r²SCAN predicts that TiMnAu4 in C2/m has a mean distance from the Ti site to its 10 nearest neighbours of 2.808 Å. r²SCAN gives Ti2GeSi3 in Cm a mean distance from the Ti site to its 10 nearest neighbours of 2.709 Å.